DFT results

Si2H6 adsorbed on Si-terminated tetragonal WSi2(112) precovered with 9.6 Si per nm², 1.24 nm² cell; optB88-vdW//rev-vdW-DF2 (remark: the same calculation in rev-vdW-DF2 missed its lab check on clean surfaces; the surface itself rearranges); adsorption energy E_ads (negative = bound) -0.71 eV; adsorption energy relative to that on the clean surface (positive = destabilized) -0.24 eV
regular Si–O bond, near-interface, SiO2 on Si0.75Ge0.25(001), strained to Si, 0.8 Å into the amorphous SiO2 from interface 1, total charge 0, reaction: among the atoms of Si-O + HCl, a step that breaks Cl-H and forms Si-Cl and O-H; r²SCAN+rVV10 (remark: one path at one site in one model; a more direct path may be much lower; not checked against measurements); apparent activation energy relative to the separated neutral site and gas-phase HCl 1.57 eV